DFT results

1. LaYNi2Ge4 (C2), Sb substituting for Ge (site 1 of 4), 1 in 16: BEEF-vdW DOS within ~0.4 eV of E_F 0.440 states/eV per atom
2. SnInMg₁₄ (P4/mmm, tetragonal), neutral Mgᵢ center, 32-atom cell: DFT (PBEsol) DOS within ~0.4 eV of E_F 0.405 states/eV per atom
3. Sc2PdAg (P4/mmm), neutral Sc-on-Ag antisite, 32-atom cell: r2SCAN+D3(BJ)-ATM (remark: doubtful: the average over energy may be far from the value at the Fermi level itself, and can even change the other way) DOS within ~0.4 eV of E_F 0.781 states/eV per atom
4. Pd₄Sc₂LaMg (R3̄m, rhombohedral): MS1 DOS within ~0.4 eV of E_F 0.615 states/eV per atom
5. Fe (Fm3̄m, cubic): DFT (PBEsol) DOS within ~0.4 eV of E_F 1.648 states/eV per atom, G_H 190.6 GPa, Young's modulus (Voigt–Reuss–Hill average) 477.3 GPa, second-order elastic constant C11 476.1 GPa, second-order elastic constant C12 242.7 GPa, second-order elastic constant C44 264.9 GPa; vs measured: Fe (Im-3m): shear modulus = 81.6 GPa (293 K), Young's modulus = 210 GPa (welded)
6. Zn₄AuCa₅ (P4/mmm, tetragonal): r2SCAN meta-GGA DOS within ~0.4 eV of E_F 0.634 states/eV per atom
7. ZnAuNb₄C₂ (P6̄m2, hexagonal), neutral V_Nb center (site 2 of 2), 32-atom cell: DFT (PBEsol) DOS within ~0.4 eV of E_F 0.542 states/eV per atom
8. Mg2YSnN (P4/mmm), neutral Mg-on-Sn antisite, 30-atom cell: r2SCAN+SOC DOS within ~0.4 eV of E_F 0.162 states/eV per atom
9. CoRhMgSi (F4̄3m, cubic), neutral Co_Mg center, 32-atom cell: MS-B86bl DOS within ~0.4 eV of E_F 0.388 states/eV per atom, spin polarization near E_F 34.46 %, net spin magnetisation per cell 7.186 μ_B, maximum spin magnetic moment on a single atom 2.029 μ_B
10. Ag₄Ba₂SbAs₃ (P4̄m2, tetragonal), neutral V_Ag center (site 3 of 3), 30-atom cell: DFT (PBEsol) DOS within ~0.4 eV of E_F 0.368 states/eV per atom
11. NiNb₂Si₂ (Immm, orthorhombic), neutral Ni_Nb center, 35-atom cell: DFT-LDA DOS within ~0.4 eV of E_F 0.436 states/eV per atom
12. Rh (Fm3̄m, cubic), Al_Rh center, 1 in 27: HSEsol DOS within ~0.4 eV of E_F 0.857 states/eV per atom